Calculated properties

ZnInGaO4 (space group R3m), interstitial Mg, ordered model, charge +2, no free-carrier scattering, 1e20 defects/cm³ by r2SCAN + T-matrix and Boltzmann transport (remark: this method missed its lab check on dopants that give free carriers; the defect's scattering is probably a little low; the real, disordered material conducts heat much less well) → lattice thermal conductivity at 300 K (perpendicular to c) 20.7 W/(m K), lattice thermal conductivity at 300 K (along c) 17.1 W/(m K)
beta-SiC, substitutional Pt impurity at the C site (PtC), uncharged by PBEsol (partly with r2SCAN force constants) + T-matrix and Boltzmann transport (remark: the same calculation in r2SCAN missed its lab check; from a small supercell, whose images affect the defect strongly) → lattice thermal conductivity at 300 K (1e17 defects/cm³) 479 W/(m K), lattice thermal conductivity at 300 K (1e18 defects/cm³) 452 W/(m K), lattice thermal conductivity at 300 K (1e19 defects/cm³) 339 W/(m K), lattice thermal conductivity at 300 K (1e20 defects/cm³) 137 W/(m K)
c-BAs, substitutional Zr impurity at the B site (ZrB), charge state +1, off-center Zr, free-carrier scattering neglected, defect concentration 1×10²⁰ cm⁻³ by PBEsol (partly with r2SCAN force constants) + T-matrix and Boltzmann transport (remark: the same calculation in r2SCAN missed its lab check on dopants that give free carriers; from a small supercell, whose images affect the defect strongly) → lattice thermal conductivity at 300 K (with only the defect's mass change) 186 W/(m K), lattice thermal conductivity at 300 K (with only the defect's force-constant change) 111 W/(m K)
zinc blende BP (space group F-43m), substitutional As impurity at the B site (AsB), net charge +1, 1 unpaired e⁻, 1E20 defects/cc, free-carrier scattering omitted by r2SCAN + T-matrix and Boltzmann transport (remark: this method missed its lab check on dopants that give free carriers; leaves out scattering by the defect's spin or reorientation) → lattice thermal conductivity at 300 K (free paths limited by boundaries to 20 nm) 26.1 W/(m K), lattice thermal conductivity at 300 K (free paths limited by boundaries to 100 nm) 54.9 W/(m K), lattice thermal conductivity at 300 K (free paths limited by boundaries to 1000 nm) 85.7 W/(m K)
GaSb, substitutional Al impurity at the Ga site (AlGa), uncharged by PBEsol (partly with r2SCAN force constants) + T-matrix and Boltzmann transport (remark: the same calculation in r2SCAN missed its lab check; the host's gap nearly or wholly closes in this functional) → lattice thermal conductivity at 300 K (1e17 defects/cm³) 29.9 W/(m K), lattice thermal conductivity at 300 K (1e18 defects/cm³) 29.9 W/(m K), lattice thermal conductivity at 300 K (1e19 defects/cm³) 29.6 W/(m K), lattice thermal conductivity at 300 K (1e20 defects/cm³) 26.8 W/(m K), lattice thermal conductivity at 300 K (1e21 defects/cm³) 17.0 W/(m K)
wurtzite AlN (space group P63mc), interstitial B, charge +1, no free-carrier scattering, 1e20 defects/cm³, averaged over directions by PBEsol (partly with r2SCAN force constants) + T-matrix and Boltzmann transport (remark: the same calculation in r2SCAN missed its lab check on dopants that give free carriers; the defect's scattering is probably a little low) → lattice thermal conductivity at 300 K (with only the defect's force-constant change, as if it had no mass) 153 W/(m K)
InN, V_In, N_defect = 1e20 cm^-3, charge state -3, free-carrier scattering omitted by HSE06 (partly with r2SCAN force constants) + T-matrix and Boltzmann transport (remark: the same calculation in r2SCAN missed its lab check on dopants that give free carriers; the defect's scattering is probably a little low; a lower structure may have been missed; this charge state may not be the stable one) → lattice thermal conductivity at 300 K (perpendicular to c) 35.7 W/(m K), lattice thermal conductivity at 300 K (along c) 38.4 W/(m K)
beta-Si3N4, Al at an interstitial site (Al(i)), N_defect = 1e20 cm^-3, charge state +3, free-carrier scattering omitted by HSE06 (partly with r2SCAN force constants) + T-matrix and Boltzmann transport (remark: the same calculation in r2SCAN missed its lab check on dopants that give free carriers; the defect's scattering is probably a little low; this method makes the pure crystal's conductivity far too high) → lattice thermal conductivity at 300 K (perpendicular to c) 84.3 W/(m K), lattice thermal conductivity at 300 K (along c) 174 W/(m K)
GaAs, substitutional Mg impurity at the Ga site (MgGa), N_defect = 1e20 cm^-3, charge state -1, free-carrier scattering omitted by HSE06 (partly with r2SCAN force constants) + T-matrix and Boltzmann transport (remark: the same calculation in r2SCAN missed its lab check on dopants that give free carriers) → lattice thermal conductivity at 300 K (with only the defect's mass change) 40.0 W/(m K)
Ge, substitutional O impurity (OGe), defect charge -1, 1 unpaired spin, O shifted off its lattice site, akin to an interstitial-vacancy complex, no phonon scattering by electrons or holes by HSE06 (partly with r2SCAN force constants) + T-matrix and Boltzmann transport (remark: the same calculation in r2SCAN missed its lab check on dopants that give free carriers; leaves out scattering by the defect's spin or reorientation; rough, as it's largely extrapolated to long waves; from a small supercell, whose images affect the defect strongly; rough, as an atom is too loosely held to be harmonic) → lattice thermal conductivity at 300 K (1e21 defects/cm³) 8.44 W/(m K)
InAs, substitutional Ge impurity at the In site (GeIn), charge state +1, free-carrier scattering neglected by r2SCAN + T-matrix and Boltzmann transport (remark: this method missed its lab check on dopants that give free carriers; the defect's scattering is probably a little low; the host's gap nearly or wholly closes in this functional) → lattice thermal conductivity at 300 K (1e17 defects/cm³) 24.2 W/(m K), lattice thermal conductivity at 300 K (1e18 defects/cm³) 24.1 W/(m K), lattice thermal conductivity at 300 K (1e19 defects/cm³) 23.3 W/(m K), lattice thermal conductivity at 300 K (1e20 defects/cm³) 18.9 W/(m K), lattice thermal conductivity at 300 K (1e21 defects/cm³) 10.6 W/(m K)
corundum (Al2O3), substitutional As impurity at the Al site (AsAl), N_defect = 1e20 cm^-3, charge state +2, free-carrier scattering omitted by HSE06 (partly with r2SCAN force constants) + T-matrix and Boltzmann transport (remark: the same calculation in r2SCAN missed its lab check on dopants that give free carriers; the defect's scattering is probably a little low) → lattice thermal conductivity at 300 K (perpendicular to c) 30.8 W/(m K), lattice thermal conductivity at 300 K (along c) 32.0 W/(m K)